{"compound": "Ge", "space_group": "Fd-3m, #227", "system": "P_Ge at the perfect screw dislocation, Burgers vector 1/2⟨110⟩, line along ⟨110⟩, core structure: glide set, reconstructed with a double period, one defect per 16.1 Å of line", "method": "HSE06 on r²SCAN geometries", "remark": "the same calculation in r2SCAN missed its lab check in Si; the clean core has a lower form, which was corrected for; an electronic state is unsure", "defect–dislocation binding energy for q = +1, positive for attraction [eV]": 0.19}
{"compound": "SiC", "space_group": "P63mc, #186", "system": "Si interstitial at the Si-core 90° basal Shockley partial dislocation, 4H polytype, Burgers vector 1/3⟨1-100⟩, line along ⟨11-20⟩, glide plane (0001), core structure: glide set, with the double-period reconstruction, one defect per 12.3 Å of line", "method": "r2SCAN", "remark": "this method missed its lab check in Si", "E_b to the dislocation (E_b > 0 attractive), E_F − E_VBM = 0.48 eV [eV]": 3.86, "E_b to the dislocation (E_b > 0 attractive), E_F − E_VBM = 2.4 eV [eV]": 5.22}
{"compound": "Si", "space_group": "Fd-3m", "system": "interstitial Ru at the Lomer edge dislocation, Burgers vector 1/2⟨110⟩, line along ⟨110⟩, glide plane (001), core structure: 5/7 ring, one defect per 15.4 Å of line", "method": "HSE06 on r²SCAN geometries", "remark": "the same calculation in r2SCAN missed its lab check; the crystal between the cell's cores is strongly sheared", "defect–dislocation binding energy for q = 0, positive for attraction [eV]": 0.41, "defect–dislocation binding energy for q = -1, positive for attraction [eV]": 0.93}
{"compound": "GaAs", "space_group": "F-43m, #216", "system": "As vacancy at the Ga-core 30° Shockley partial, Burgers vector 1/6⟨112⟩, line along ⟨110⟩, glide plane (111), core structure: glide set, with its core atoms paired along the line, one defect per 16.0 Å of line", "method": "dielectric-dependent r²SCAN hybrid on r²SCAN geometries", "remark": "the same calculation in r2SCAN missed its lab check in Si; includes the potential of a charged line, which depends on the cell", "defect–dislocation binding energy for q = +1, positive for attraction [eV]": 1.15}
{"compound": "Ta", "space_group": "Im-3m", "system": "interstitial B at the 1/2⟨111⟩ edge dislocation, Burgers vector 1/2⟨111⟩, line along ⟨112⟩, glide plane (110), one defect per 8.0 Å of line", "method": "r²SCAN on PBEsol geometries", "remark": "this method missed its lab check", "defect–dislocation interaction energy, with attraction counted as positive [eV]": 0.91}
{"compound": "Mo", "space_group": "Im-3m, #229", "system": "substitutional Fe on the Mo site at the 1/2⟨111⟩ screw dislocation, slip vector 1/2⟨111⟩, line sense along ⟨111⟩, one defect per 8.1 Å of dislocation length", "method": "RPBE on PBEsol geometries", "remark": "the same calculation in r2SCAN missed its lab check in other metals", "defect–dislocation interaction energy, with attraction counted as positive [eV]": 0.42}
{"compound": "Ir", "space_group": "Fm-3m, #225", "system": "substitutional Ta on the Ir site at the 1/2⟨110⟩ edge dislocation, 1/2⟨110⟩(111) slip system, dislocation line along ⟨112⟩, one defect every 9.4 Å along the dislocation", "method": "RPBE on PBEsol geometries", "remark": "the same calculation in r2SCAN missed its lab check in other metals", "defect–dislocation interaction energy, with attraction counted as positive [eV]": 0.60}
{"compound": "Cu", "space_group": "Fm-3m, #225", "system": "substitutional Mg (Cu site) at the 1/2⟨110⟩ dislocation of 60° character, 1/2⟨110⟩(111) slip system, dislocation line along ⟨110⟩, one defect every 7.6 Å along the dislocation", "method": "RPBE on PBEsol geometries", "remark": "the same calculation in r2SCAN missed its lab check", "defect–dislocation interaction energy, with attraction counted as positive [eV]": 0.26}
{"compound": "W", "space_group": "Im-3m", "system": "P on W's site at the 1/2⟨111⟩ screw dislocation, Burgers vector 1/2⟨111⟩, line along ⟨111⟩, one defect per 8.2 Å of line", "method": "PBEsol", "remark": "the same calculation in r2SCAN missed its lab check", "defect–dislocation interaction energy, with attraction counted as positive [eV]": 1.15}
{"compound": "Al", "space_group": "Fm-3m, #225", "system": "substitutional Ta (Al site) at the 1/2⟨110⟩ dislocation of 60° character, 1/2⟨110⟩(111) slip system, dislocation line along ⟨110⟩, one defect every 8.5 Å along the dislocation", "method": "r²SCAN on PBEsol geometries", "remark": "this method missed its lab check; only the best place tried, as it's hardly bound or is repelled", "defect–dislocation interaction energy, with attraction counted as positive [eV]": -0.01}
{"compound": "GaN", "space_group": "P63mc, #186", "system": "P replacing N at a screw-type threading dislocation with a c-type Burgers vector, b = [0001], u = [0001], lowest-energy core of those found, linear defect density 1/(10.4 Å)", "method": "r2SCAN", "remark": "this method missed its lab check in Si; the core shifts or is rebuilt, so it depends on the defects' spacing", "E_b to the dislocation (E_b > 0 attractive), E_F − E_VBM = 1.02 eV [eV]": 3.53, "E_b to the dislocation (E_b > 0 attractive), E_F − E_VBM = 2.25 eV [eV]": 3.11}
{"compound": "Ru", "space_group": "P63/mmc", "system": "interstitial N at the prismatic ⟨a⟩ edge dislocation, Burgers vector 1/3⟨11-20⟩, line along [0001], glide plane (1-100), one defect per 8.5 Å of line", "method": "PBEsol", "remark": "the same calculation in r2SCAN missed its lab check in other metals", "defect–dislocation interaction energy, with attraction counted as positive [eV]": 2.04}
{"compound": "GaP", "space_group": "F-43m", "system": "interstitial O at the P core of the Lomer edge dislocation, Burgers vector 1/2⟨110⟩, line along ⟨110⟩, glide plane (001), core structure: 5/7 ring, one defect per 15.4 Å of line", "method": "HSE06 on r²SCAN geometries", "remark": "the same calculation in r2SCAN missed its lab check in Si; the crystal between the cell's cores is strongly sheared", "defect–dislocation binding energy for q = 0, positive for attraction [eV]": 1.37, "defect–dislocation binding energy for q = -2, positive for attraction [eV]": 2.94}
{"compound": "AlN", "space_group": "P63mc, #186", "system": "Si_Al at an a-type edge threading dislocation, Burgers vector 1/3⟨11-20⟩, line along [0001], glide plane (1-100), core structure: 4 ring, one defect per 10.0 Å of line", "method": "HSE06 on r²SCAN geometries", "remark": "the same calculation in r2SCAN missed its lab check in Si; the clean core has a lower form, which was corrected for", "E_b to the dislocation (E_b > 0 attractive), E_F − E_VBM = 0.5 eV [eV]": 0.84, "E_b to the dislocation (E_b > 0 attractive), E_F − E_VBM = 3.72 eV [eV]": 1.32}
{"compound": "Pd", "space_group": "Fm-3m, #225", "system": "substitutional Mg on the Pd site at the 1/2⟨110⟩ edge dislocation, 1/2⟨110⟩(111) slip system, dislocation line along ⟨112⟩, one defect every 9.5 Å along the dislocation", "method": "PBEsol", "remark": "the same calculation in r2SCAN missed its lab check", "defect–dislocation interaction energy, with attraction counted as positive [eV]": 0.13}
{"compound": "Co", "space_group": "P63/mmc", "system": "interstitial F at the prismatic ⟨a⟩ edge dislocation, Burgers vector 1/3⟨11-20⟩, line along [0001], glide plane (1-100), one defect per 8.2 Å of line", "method": "r²SCAN on RPBE geometries", "remark": "this method missed its lab check in other metals; this method wrongly puts fcc cobalt below hcp", "defect–dislocation interaction energy, with attraction counted as positive [eV]": 2.16}